First-principles data

With r²SCAN on r²SCAN+rVV10 geometries, we obtain for a surface N atom (bonded to 2 H and Al, and to Ga of the adsorbate; accepting 2 H bonds from N, donating 2 H bonds to N; 0.1 Å above the adsorbate-free surface's top heavy atom) beside intact adsorbed GaMe3 on NH2-terminated AlN(0001) with NH3 replacing NH2 on one in four of the top Al atoms (coverage 1.00 per nm²) (remark: the slab has an unscreened polarization field) a ground-state QTAIM charge of N of -1.64 e and a Bader charge on N in the core-hole state, including the charge of the hole of -1.44 e. With r²SCAN on r²SCAN+rVV10 geometries, we obtain for a surface N atom (bonded to 2 H and Si, and to In of the adsorbate; donating an H bond to N; level with the adsorbate-free surface's top heavy atom) beside intact adsorbed InMe3 on β-Si3N4(0001) with 6.0 NH2 and 6.0 NH per nm² (coverage 0.67 per nm²) a ground-state QTAIM charge of N of -1.61 e and a Bader charge on N in the core-hole state, including the charge of the hole of -1.44 e. Calculations on Ga-site Mg in gallium nitride (charge -1, atom: N with 3 Ga at 1.91 Å and 1 Mg at 2.03 Å, 2.0 Å from the defect) with r2SCAN yield a N Bader charge q (ground state) of -1.72 e and a defect-induced change in the Bader charge on nitrogen of -0.11 e. Calculations on an N atom (in N2O; bonded to N and O) of reacted N2O (turned into CH3N2O (with CH3 from the slab, on Si)) on (101) face of alpha-cristobalite (SiO2) bearing 4.9 silicon-bonded CH3 groups per square nanometer (coverage 0.61 per nm²) with r²SCAN on r²SCAN+rVV10 geometries (remark: other products may be lower; less sure, as electrons probably drifted into a level that the hole pulls down) yield a Bader charge on N in the core-hole state, including the charge of the hole of -0.22 e and a gain in QTAIM electron population of the adsorbate due to the core hole (exaggerates the charge transfer) of 0.41.